Simulation summary

a-InGaZnO<sub>4</sub> (low density, 4.75 g/cc), O atom (neighbours Ga at 1.84 Å (which has 3 O), Ga at 1.88 Å (4 O), Zn at 2.17 Å (5 O); 2.23 Å from the defect) at an O vacancy with one H 3.6 Å away (charge 0; as H on metal; the missing O was bonded to 1 In, 2 Ga and 1 Zn; the metals nearest to the vacant site are Ga at 1.8 Å, Zn at 2.7 Å, Ga at 3.0 Å, Ga at 3.4 Å and Ga at 3.7 Å)
functional: HSE06 on r2SCAN geometries
remark: not checked against measurements; a learned potential made the glass; this form is never the stable one in HSE06
¹⁷O isotropic hyperfine coupling constant: -94.0 MHz
¹⁷O HFC tensor principal value of least magnitude: -76.0 MHz
¹⁷O hyperfine coupling A<sub>yy</sub> (intermediate-magnitude principal value): -77.0 MHz
principal ¹⁷O hyperfine coupling constant of largest magnitude: -128 MHz

amorphous Ga-Zn mixed oxide with a molar Ga-to-Zn ratio of 1:2, O atom (neighbours Zn at 1.90 Å (which has 4 O), Zn at 1.96 Å (4 O), Zn at 1.96 Å (4 O); 5.65 Å from the defect) at an O vacancy holding one H (charge 0; as H on metal; the missing O was bonded to 2 Ga and 1 Zn; nearest metals Zn at 1.6 Å, Ga at 2.0 Å, Ga at 2.6 Å, Ga at 3.2 Å and Zn at 3.2 Å)
functional: LAK on r2SCAN geometries
remark: not checked against measurements; a learned potential made the glass; it may ionize in a larger cell; this form is never the stable one in HSE06
¹⁷O isotropic hyperfine coupling constant: -50.2 MHz
¹⁷O HFC tensor principal value of least magnitude: -40.4 MHz
¹⁷O hyperfine coupling A<sub>yy</sub> (intermediate-magnitude principal value): -40.7 MHz
principal ¹⁷O hyperfine coupling constant of largest magnitude: -69.5 MHz

amorphous In-Ga mixed oxide with a molar In-to-Ga ratio of 1:2, O atom (neighbours Ga at 1.86 Å (which has 3 O), Ga at 1.87 Å (4 O), Ga at 2.33 Å (5 O); 3.0 Å from the defect) at an O vacancy with one H 3.7 Å away (charge 0; as H on metal; the missing O was bonded to 3 Ga; the metals nearest to the vacant site are Ga at 1.7 Å, In at 2.2 Å, In at 2.3 Å, In at 3.0 Å and Ga at 3.4 Å)
functional: HSE06 on r2SCAN geometries
remark: not checked against measurements; a learned potential made the glass; this form is never the stable one in HSE06
¹⁷O isotropic hyperfine coupling constant: -19.9 MHz
¹⁷O HFC tensor principal value of least magnitude: -12.4 MHz
¹⁷O hyperfine coupling A<sub>yy</sub> (intermediate-magnitude principal value): -12.7 MHz
principal ¹⁷O hyperfine coupling constant of largest magnitude: -34.6 MHz

amorphous Ga-Zn oxide (Ga:Zn = 2:1), O atom (neighbours Ga at 1.81 Å (which has 4 O), Zn at 1.88 Å (4 O), Ga at 1.88 Å (3 O); 2.51 Å from the defect) at an O vacancy with one H 3.0 Å away (charge 0; as H on metal; the missing O was bonded to 2 Ga and 2 Zn; the metals nearest to the vacant site are Ga at 1.9 Å, Zn at 2.1 Å, Ga at 2.1 Å, Zn at 3.2 Å and Ga at 3.2 Å)
functional: HSE06 on r2SCAN geometries
remark: not checked against measurements; a learned potential made the glass; this form is never the stable one in HSE06
¹⁷O isotropic hyperfine coupling constant: -21.4 MHz
¹⁷O HFC tensor principal value of least magnitude: -14.2 MHz
¹⁷O hyperfine coupling A<sub>yy</sub> (intermediate-magnitude principal value): -14.6 MHz
principal ¹⁷O hyperfine coupling constant of largest magnitude: -35.4 MHz

amorphous In-Zn mixed oxide with a molar In-to-Zn ratio of 1:1, O atom (neighbours Zn at 2.00 Å (which has 4 O), In at 2.05 Å (3 O), In at 2.18 Å (6 O), In at 2.26 Å (6 O); 3.74 Å from the defect) at an O vacancy holding one H (charge 0; as H on metal; the missing O was bonded to 2 In and 1 Zn; nearest metals Zn at 1.9 Å, In at 2.1 Å, In at 2.9 Å, In at 3.2 Å and In at 3.4 Å)
functional: DFT-r2SCAN
remark: not checked against measurements; a learned potential made the glass; it may ionize in a larger cell; this form is never the stable one in HSE06
¹⁷O isotropic hyperfine coupling constant: -37.9 MHz
¹⁷O HFC tensor principal value of least magnitude: -29.1 MHz
¹⁷O hyperfine coupling A<sub>yy</sub> (intermediate-magnitude principal value): -29.8 MHz
principal ¹⁷O hyperfine coupling constant of largest magnitude: -54.9 MHz

amorphous Ga-Zn mixed oxide with a molar Ga-to-Zn ratio of 5:1, O atom (neighbours Ga at 1.82 Å (which has 3 O), Zn at 1.93 Å (5 O), Ga at 2.00 Å (5 O); 3.63 Å from the defect) at an O vacancy holding one H (charge 0; as H on metal; the missing O was bonded to 3 Ga; nearest metals Ga at 1.8 Å, Ga at 1.9 Å, Ga at 2.5 Å, Ga at 3.0 Å and Zn at 3.0 Å)
functional: HSE06 on r2SCAN geometries
remark: not checked against measurements; a learned potential made the glass; this form is never the stable one in HSE06
¹⁷O isotropic hyperfine coupling constant: -30.5 MHz
¹⁷O HFC tensor principal value of least magnitude: -19.8 MHz
¹⁷O hyperfine coupling A<sub>yy</sub> (intermediate-magnitude principal value): -20.2 MHz
principal ¹⁷O hyperfine coupling constant of largest magnitude: -51.4 MHz